Pd2ZrSr(110) surface [P4/mmm] (9.6 Å film) was studied in DFT-r2SCAN, where its electronic DOS in a window of about ±0.2 eV centered on the Fermi energy equals 0.689 states/eV per atom. Sc3TiIr4 [P4/mmm] was studied in HISS, where its electronic DOS in a window of about ±0.2 eV centered on the Fermi energy equals 0.262 states/eV per atom. Within HSE12s, Zn2Cu4Ca(101) surface [I4/mmm] (11.7 Å film) (remark: doubtful) is found to have an electronic DOS in a window of about ±0.2 eV centered on the Fermi energy of 0.254 states/eV per atom. Within DFT-PBEsol, magnesium replacing zinc in ZnSr3N [R-3m] (1 in 7) is found to have a substitution energy of 0.09 eV. inverse Heusler CoMn2Sb(110) surface (8.3 Å film) was studied in DFT-r2SCAN (remark: doubtful), where its WF equals 4.46 eV. Within rVV10, Cu2AgAu [Pmmm] is found to have an electronic DOS in a window of about ±0.2 eV centered on the Fermi energy of 0.276 states/eV per atom and an avg. Fermi velocity v_F of 10.29 10⁵ m/s. Within DFT-HSE06, PtRhTiMg [P-42m] is found to have a formation energy per atom of -0.95 eV atom⁻¹. Within DFT-HSE06, the (010) surface of SrSnS2 [P21/m] (6.2 Å film) is found to have an electron affinity χ of 3.59 eV. Within DFT-PBEsol, TlOsO3(11-20) surface [R-3] (10.7 Å film) is found to have a surface energy per unit area of 0.61 J m⁻². Within r²SCAN+SOC, MoTiC [I4_1md] is found to have a calculated E_gap of 0.00 eV. Cd substituting for Ag in Pd6AgSb [P4/mmm] (1 in 4) was studied in DFT-r2SCAN, where its electronic DOS in a window of about ±0.4 eV centered on the Fermi energy equals 0.719 states/eV per atom. Within DFT (LDA), trigonal dilithium hexafluorozirconate(10-11) surface (9.5 Å film) is found to have an ionization potential of 9.85 eV. Within DFT-PBEsol, magnesium replacing silver in AgAu4 [I4/mmm] (1 in 5) (remark: doubtful) is found to have a substitution energy of -1.29 eV. Within HISS, a neutral missing indium atom (next to 2 N) in In4NAs3 [P-4m2] (32-atom cell) (remark: doubtful: the moment doesn't fit the electron count, so bands are partly filled on this k-mesh) is found to have a calculated energy gap between occupied and unoccupied states of 0.000 eV, a cell spin magnetic moment of 2 μB and a largest local magnetic moment (spin contribution) of 0.838 μB. Ge3SnSi4 [Cm] was studied in DFT-PBEsol, where its mean atomic volume equals 22.5 Å3/atom. Within rev-vdW-DF2, Ti5RbSe8 [C2/m] is found to have an electronic DOS in a window of about ±0.4 eV centered on the Fermi energy of 0.710 states/eV per atom.